Calculated properties

PBEsol on r²SCAN+rVV10 geometries predicts that a free-standing (001)-cut membrane of rutile-structured TiO₂ (P42/mnm) comprising 16 cationic layers (without adsorbed species) (remark: not checked against measurements; these methods wrongly put other TiO2 phases below rutile) has an energy relative to bulk rutile (P42/mnm) of 221.3 meV per cation.